First-principles data

| Compound | Symmetry | Theory | Volume [A^3/atom] |
|---|---|---|---|
| Cs2Ca2SbBi | P4mm, tetragonal | rev-vdW-DF2 | 44.5 |